Within ωB97X-D3(BJ), gaseous V(tBu)Cl3⁻ (triplet, rearranged, anion of: (tert-butyl)trichlorovanadium) is found to have a shortest V–C distance of 2.049 Å and a shortest V–Cl distance of 2.271 Å.